Simulation summary

At the LAK level, W5B21 [P63/m] (remark: in the model cell's axes, which needn't be the real crystal's) shows an elastic constant C11 of 644 GPa, an elastic constant C12 of 103 GPa, an elastic constant C13 of 140 GPa, an elastic constant C33 of 548 GPa, an elastic constant C44 of 269 GPa and an elastic constant C66 of 271 GPa.